Compound & Space group & Method & Nearest neighbours (Pd–Ga) [Å] & Nearest neighbours (Mn–Pd) [Å] & Nearest neighbours (Pd–Sn) [Å] \\
\hline
Mn2Pd4GaSn & R-3m & r²SCAN & 2.60 & 2.64 & 2.76 \\